{"formula": "ZrInSb2", "sg": "Amm2", "xc": "PBEsol", "electronic density of states near the Fermi level (within about 0.2 eV) [states/eV per atom]": 0.333, "⟨vF⟩ [10⁵ m/s]": 6.672, "G_Hill [GPa]": 40.76, "Hill Young's modulus EH [GPa]": 104.7, "Poisson's ratio (Hill)": 0.284, "polycrystalline longitudinal elastic wave velocity vl [km/s]": 4.185}
{"formula": "Mg-Zn compound Mg3Zn2", "sg": "#71", "case": "(100) facet, 4.4 Å thick film", "xc": "HSE06", "remark": "doubtful", "electronic density of states near the Fermi level (within about 0.2 eV) [states/eV per atom]": 0.319}
{"formula": "Ta-Mo compound Ta6Mo", "sg": "#148", "case": "(10-11) facet, 8.2 Å thick film", "xc": "r2SCAN+rVV10", "electronic density of states near the Fermi level (within about 0.2 eV) [states/eV per atom]": 1.070}
{"formula": "CoNiCu", "sg": "P4/nmm", "case": "(100) surface, 3.7 Å film", "xc": "r2SCAN+SOC", "electronic density of states near the Fermi level (within about 0.2 eV) [states/eV per atom]": 0.770, "highest spin moment of any atom [μ_B]": 2.060, "magnitude of the largest atomic orbital magnetic moment [μ_B]": 0.098}
{"formula": "CuP4", "sg": "P21/c", "case": "(010) surface, 7.3 Å film", "xc": "v2-sregTM", "electronic density of states near the Fermi level (within about 0.2 eV) [states/eV per atom]": 0.326}
{"formula": "Mg-Ir-Zn compound MgIrZn", "sg": "#107", "case": "(110) facet, 4.4 Å thick film", "xc": "HSE06", "electronic density of states near the Fermi level (within about 0.2 eV) [states/eV per atom]": 0.502}
{"formula": "lithium yttrium arsenide Li3YAs2", "case": "(10-10)-oriented film, ~11 Å thick, indexed on the ordered crystal's axes, outermost Li replaced by In", "xc": "r2SCAN", "electronic density of states near the Fermi level (within about 0.2 eV) [states/eV per atom]": 0.238}
{"formula": "TiNiAl2", "sg": "P3m1", "case": "(11-20) surface, 9.8 Å film", "xc": "HISS", "electronic density of states near the Fermi level (within about 0.2 eV) [states/eV per atom]": 0.447}